First-principles data

BaIn2P2 (P6_3/mmc) by PBE -> E_f -0.61 eV per atom
Co2NiB (I-4) by r2SCAN -> E_f -0.12 eV per atom
Sc5NiSi2 (Cmcm) by r2SCAN -> calculated density 3.64 g cm⁻³, energy relative to competing phases 37 meV/atom, cohesive energy (E_coh) 4.89 eV per atom, DOS at EF 0.49 per eV per atom
CdNb2O6 (C2/m) by HSE06 -> computed smallest direct gap 4.82 eV
Mg4O3(OH)2 (P-3m1) by vdW-DF3-opt2 -> calculated density 3.11 g cm⁻³, energy relative to competing phases 13 meV/atom
KSrCo2O4 (I-4) by r2SCAN+U -> E_f -1.73 eV per atom
Rb4LiCl5 (P4/m) by HSE06 -> computed band gap 6.23 eV
NaAlS2 (I-4m2) by r2SCANh -> computed smallest direct gap 4.20 eV, calculated density 2.34 g cm⁻³, energy relative to competing phases 79 meV/atom